Calculated properties

| formula | case | theory | remark | result |
|---|---|---|---|---|
| InGaZnO4 quenched into the amorphous state at 270 K ps⁻¹ | O atom (bonded to 2 Ga and 2 Zn; 3.51 Å from the defect) at an O vacancy (charge +2; the missing O was bonded to 2 Ga and 1 Zn; nearest metals Ga at 2.1 Å, Ga at 2.7 Å, Zn at 2.7 Å, Ga at 3.4 Å and Zn at 3.9 Å) | HSE06 on r²SCAN geometries | such values missed their lab check; a learned potential made the glass | C_Q(¹⁷O) 1.95 MHz |
| a-InGaZnO (In:Ga:Zn = 2:2:1) | O atom (bonded to 2 In and 1 Ga at 1.85 to 2.12 Å), sample 6, generated by quenching, no defect introduced | DFT-r2SCAN | such values missed their lab check; a learned potential made the glass | C_Q(¹⁷O) 4.43 MHz; electric-field-gradient (EFG) asymmetry η 0.54 |
| a-InGaZnO (In:Ga:Zn = 5:1:6) | O atom (bonded to 2 In and 2 Zn; 3.24 Å from the defect) at an O vacancy holding one H (charge +1; as H on metal; the missing O was bonded to 2 In and 2 Zn; nearest metals Zn at 1.9 Å, In at 2.0 Å, In at 2.2 Å, Zn at 2.4 Å and Zn at 3.0 Å) | HSE06 on r²SCAN geometries | such values missed their lab check; a learned potential made the glass | C_Q(¹⁷O) 3.24 MHz |